{"compound": "ZrSSe", "system": "P_S in a sheet, 1 in 12", "method": "DFT-LDA", "remark": "doubtful: it includes the strain energy of another functional's geometry", "ΔE_sub [eV]": 2.37}
{"compound": "In2Al3Sb2As3", "space_group": "Cm, No. 8", "system": "Sn_Sb (next to 1 Al and 3 In), 1 in 6", "method": "DFT (PBEsol)", "remark": "doubtful", "ΔE_sub [eV]": 0.64}
{"compound": "Ga5AlP4As2", "space_group": "P3m1, No. 156", "system": "Pb_Ga (site 3 of 5), 1 in 15", "method": "DFT (PBE)", "remark": "doubtful", "ΔE_sub [eV]": 1.54}
{"compound": "GaAlNAs", "space_group": "P3m1, No. 156", "system": "Cd_Al, under -1% of biaxial strain in the (0001) plane (on the ordered crystal's own axes), 1 in 9", "method": "SevenNet-0 (machine-learned potential)", "ΔE_sub [eV]": 1.56}
{"compound": "GeSe", "system": "Cl substituting for Se in a sheet, under -1% of biaxial strain in its plane, 1 in 16", "method": "PBE+D3(BJ)", "remark": "doubtful: it includes the strain energy of another functional's geometry", "ΔE_sub [eV]": 0.51}
{"compound": "Zr3GeO8", "space_group": "Cmmm, No. 65", "system": "Sb_Zr (site 1 of 2), 1 in 12", "method": "r2SCAN meta-GGA", "ΔE_sub [eV]": 7.42}
{"compound": "WReO6", "space_group": "P4/mmm, No. 123", "system": "Nb_W, 1 in 4", "method": "AM05", "remark": "doubtful: it includes the strain energy of another functional's geometry", "ΔE_sub [eV]": -0.74}
{"compound": "NaBiSn2O6", "space_group": "R3, No. 146", "system": "Ga_Sn (site 2 of 2), 1 in 6", "method": "PET-OMat-S (machine-learned potential)", "ΔE_sub [eV]": 0.98}
{"compound": "GaAlAsSb", "space_group": "R3m, No. 160", "system": "Se_As, under +2% of biaxial strain in the (0001) plane (on the ordered crystal's own axes), 1 in 7", "method": "PET-OMat-S (machine-learned potential)", "ΔE_sub [eV]": -0.08}
{"compound": "NaLiSbNbO6", "space_group": "R3, No. 146", "system": "Ti_Sb, 1 in 4", "method": "r2SCAN meta-GGA", "remark": "doubtful: it includes the strain energy of another functional's geometry", "ΔE_sub [eV]": -3.07}
{"compound": "Zn3Al2S6", "space_group": "R3", "system": "In substituting for Zn, 1 in 9", "method": "DFT (PBEsol)", "ΔE_sub [eV]": 1.80}
{"compound": "ReMoO6", "space_group": "P4mm", "system": "Ta substituting for Mo, 1 in 4", "method": "DFT (PBEsol)", "remark": "doubtful: it includes the strain energy of another functional's geometry", "ΔE_sub [eV]": -2.03}